DFT results

compound	symmetry	theory	V/N [Å³/atom]
KRb3Sr4As4	I4mm	r2SCAN+SOC	39.3